crystal & space group & system & theory & remark & c33 [GPa] & c44 [GPa] & polycrystalline Poisson's ratio ν (Hill average) \\
\hline
rhombohedral WZrSe4 & R3m & superlattice, 1/1 stacking & GFN1-xTB (tight binding) & doubtful: it relaxed to a cell whose proportions differ from the given one's by over 8% & 68.61 & 6.30 & 0.324 \\